DFT results

AuB2Ir2Sc [Cmmm] by r2SCAN -> calculated band gap 0.00 eV
BaCaMg2 [P4/mmm] by HSE06 -> calculated band gap 0.00 eV
Pb4PtS4Se [R-3m] by HSE06 -> calculated band gap 0.00 eV
Au2Nb2W [I4/mmm] by PBEsol+DMFT -> calculated band gap 0.00 eV
AlB4N5 [I-4m2], under uniaxial strain of -2% in the [110] direction by r2SCAN -> calculated band gap 3.63 eV
Li2S2ScSe2Tl [P1], under uniaxial strain of -1.5% in the [010] direction by vdW-DF-cx -> calculated band gap 1.58 eV
NbSnZn6 [P4/mmm], in the unit cell of NbPd6Sn by PBEsol -> calculated band gap 0.00 eV
CClO2Pb [C2/m], (010) in-plane biaxial strain of +2% by vdW-DF-C09 -> calculated band gap 2.58 eV
Sc3NbO [Pm-3m] by N12-SX -> calculated band gap 0.00 eV
ZnPb3S3Se [R3m] by sX-LDA -> calculated band gap 0.34 eV
CsRbGeBr4 [I4mm] by LDA -> calculated band gap 1.18 eV
Hf2S3Se5Zr2 [P3m1], (0001) in-plane biaxial strain of +3% by HSE06+D3(BJ) -> calculated band gap 1.02 eV